Computed values

1. triniobium aluminide (Nb₃Al) (Pm3̄n), freestanding 0.98 nm (100) film, 7 atomic layers thick, Al/Nb-terminated on both sides, at 300 K, current parallel to the better-conducting in-plane <100> axis: RPBE on rescaled r2SCAN geometries (remark: not checked against measurements; functionals differ widely on its moments) ballistic conductance per unit width at E − EF = -0.2 eV 6.00 G₀/nm, ballistic conductance per unit width at E − EF = -0.1 eV 6.03 G₀/nm, ballistic conductance per unit width at E − EF = +0.1 eV 4.77 G₀/nm, ballistic conductance per unit width at E − EF = +0.2 eV 4.73 G₀/nm